{"formula": "KNa2Bi", "sg": "Fm-3m", "xc": "HSE06 with spin-orbit coupling", "E_inv (HSE06, negative for inverted bands) [eV]": -0.07, "spin-orbit splitting of the valence top by HSE06 [eV]": 1.97, "height of the fourfold level over the branch point by HSE06 [eV]": -0.27}